CuCa3N2O (P4/mmm, tetragonal), (110) face, 4.9 Å thin film
functional: r2SCAN meta-GGA
D(E) averaged from about 0.2 eV below to about 0.2 eV above EF: 0.746 states/eV per atom

Al2In4Sr3 (C2/m, monoclinic), (010) face, 4.9 Å thin film
functional: GGA-PBEsol
D(E) averaged from about 0.2 eV below to about 0.2 eV above EF: 0.567 states/eV per atom

Ge3Si6C (R3m, rhombohedral)
functional: optPBE-vdW
D(E) averaged from about 0.2 eV below to about 0.2 eV above EF: 0.069 states/eV per atom

ZnCu2Au (Pmm2, orthorhombic), (110) face, 4.3 Å thin film
functional: GGA-PBEsol
remark: doubtful
D(E) averaged from about 0.2 eV below to about 0.2 eV above EF: 0.353 states/eV per atom

Fe2Ir (C2/m), (100) surface, 12.5 Å film
functional: HISS
D(E) averaged from about 0.2 eV below to about 0.2 eV above EF: 0.246 states/eV per atom
spin polarization P close to the Fermi level: -0.95 %
largest single-site spin moment (m_max): 3.390 Bohr magnetons

InY2P (R-3m, rhombohedral), (11-20) face, 3.9 Å thin film
functional: r²SCAN+SOC
remark: doubtful
D(E) averaged from about 0.2 eV below to about 0.2 eV above EF: 0.672 states/eV per atom

RhCaN (P4/mmm, tetragonal)
functional: N12
D(E) averaged from about 0.2 eV below to about 0.2 eV above EF: 0.461 states/eV per atom
⟨vF⟩: 6.111 10⁵ m/s

Ni2PtCo2 (I4/mmm, tetragonal), (110) face, 3.6 Å thin film
functional: r2SCAN meta-GGA
remark: doubtful
D(E) averaged from about 0.2 eV below to about 0.2 eV above EF: 0.988 states/eV per atom